Computed values

Within transition-state theory on ωB97M-V//r2SCAN+rVV10, the reaction SiH3Cl → SiH3* + Cl* on amorphous HfO2 with 6.7×10¹⁴ OH/cm² (1.19 nm² cell, gas at 10 Pa) (remark: r2SCAN+rVV10 missed its lab check on sticking probabilities; a lower path may exist; an adduct forms first, over the path's highest saddle; one patch of a glass that a learned potential made; other bonds change too; the product can fall back, so it assumes a further step that takes 1 s) is found to have a log10 of the net turnover frequency in s⁻¹ at 150 °C, neglecting competing reactions of 4.0, a log10 of the net turnover frequency in s⁻¹ at 250 °C, neglecting competing reactions of 1.3, a log10 of the net turnover frequency in s⁻¹ at 350 °C, neglecting competing reactions of -1.0 and a log10 of the net turnover frequency in s⁻¹ at 450 °C, neglecting competing reactions of -2.5.